Calculated properties

Ca on Pt's site in PtAl2 (Fm-3m) was studied in PBEsol on r2SCAN geometries (remark: not checked against measurements), where its solution energy (against bulk Ca and bulk Pt) equals 3.55 eV. The band of the wag of CH2 bonded to C and Ir (mixed with the rock of CH3 bonded to C; one mode per cell) at the reacting site before the step ZnEt* → Zn* + Et* (earlier: ZnEt2 dissociates at its bond to Et) on uncovered (111) face of iridium (1.0 nm² cell) was studied in rev-vdW-DF2 (remark: such values missed their lab check in r2SCAN+rVV10), where its harmonic wavenumber equals 1128 cm-1. Within hybrid DFT (HSE06), H_i point defect near the interface of a-La₂O₃ on a-HfO₂ (3.8 Å into the amorphous HfO2 from interface 1, bonded to 1 O at charge +1, bonded to 2 Hf + 2 La at charge -1, Fermi level at the VBM of amorphous La2O3, against H2 molecules) (remark: one site in one model; not checked against measurements) is found to have a formation energy (charge 0) of 2.63 eV. Within r2SCAN ΔSCF, an O atom (neighbours In at 2.05 Å (which has 6 O), In at 2.10 Å (5 O), In at 2.10 Å (5 O); 2.07 Å from the defect) at an O vacancy (charge +2; the missing O was bonded to 3 In; nearest metals In at 1.8 Å, In at 2.4 Å, In at 2.5 Å, In at 3.2 Å and In at 3.3 Å) in amorphous In-Ga-Zn-O (In:Ga:Zn = 10:1:1) (remark: not checked against measurements; a learned potential made the glass; without the cell's charged background, about 0.2 eV higher per unit of positive charge) is found to have a core-level O 1s binding-energy shift (relative to its element's mean in the defect-free film) of 0.45 eV.